Calculated properties

compound & space group & theory & remark & ω$_{max}$(Γ) [cm-1] \\
\hline
Sc2In2Al3Sb7 & Cm & PET-OMat-S (machine-learned potential) & doubtful: it relaxed to a cell whose proportions differ from the given one's by over 8%; without LO-TO splitting & 252 \\
Sc2Se3 & R-3 & SevenNet-l3i5 (machine-learned potential) & without LO-TO splitting & 296 \\
Sn2Cd4Se3Te3 & Cm & PET-OMat-S (machine-learned potential) & without LO-TO splitting & 173 \\
CaLaMg & I4mm & SevenNet-l3i5 (machine-learned potential) & without LO-TO splitting & 196 \\
LiMgIr$_{8}$Zn$_{2}$Ga$_{4}$ & I4/mmm, No. 139 & MACE-MPA-0 (machine-learned potential) & without LO-TO splitting & 447 \\
Mn$_{4}$HgO$_{5}$ & I4/m, No. 87 & SevenNet-0 (machine-learned potential) & without LO-TO splitting & 519 \\
Mg$_{6}$TiS$_{8}$ & Fm-3m, No. 225 & SevenNet-l3i5 (machine-learned potential) & without LO-TO splitting & 312 \\
Cu3CoPt2Ni2 & Pmmm & PET-OMat-S (machine-learned potential) & without LO-TO splitting & 238 \\
PtAgCu$_{2}$ & Pmm2, No. 25 & EAM (force field) & without LO-TO splitting & 238 \\
YCuTe$_{2}$ & C2/m, No. 12 & PBEsol & without LO-TO splitting & 186 \\
Co$_{2}$SSe & I-42d, No. 122 & PET-OMat-S (machine-learned potential) & without LO-TO splitting & 409 \\
Cr$_{4}$N & Pm-3m, No. 221 & r2SCAN & without LO-TO splitting & 778 \\